First-principles data

1. AgLaSSrTe2 (space group Cmcm), (010) surface plane, 21.6 Å thick layer: HISS CBM depth below vacuum 2.4 eV
2. BiO8V2Y (space group I-4m2), (100) surface plane, 7.2 Å thick layer: LDA+U CBM depth below vacuum 4.2 eV